Calculated properties

am-InGaZnO4 with a surface OH concentration of 6.9 per nm², F atom (bonded to Zn and Ga of the surface) of reacted NF3 (split into FNO (with O from the slab, with no bond to the surface), F (on Ga and Zn) and F (on Ga)), surface concentration Γ = 0.86 nm⁻²; HSE06 ΔSCF on r2SCAN+rVV10 geometries (remark: its lab check passed, but had no case like this; one small patch, and a learned potential made the glass; the surface is metastable, as it has a lower form; other products may be lower); BE(F 1s) relative to E_vac of the surface prior to adsorption (single-line experimental calibration): 689.83 eV
α-cristobalite SiO2(101) with 4.9 single silanols per nm², etch step (*O)3Si(OH) + HBr(g) → (*O)3SiBr + H2O(g) (HBr replacing OH), 1.63 nm² cell; ωB97M-V//r2SCAN+rVV10 (remark: r2SCAN+rVV10 missed its lab check on barriers); reaction barrier with respect to the adsorbed reactant: 0.95 eV; apparent activation barrier relative to the separated reactants: 0.68 eV; transition-state energy relative to the adsorbed products: 0.90 eV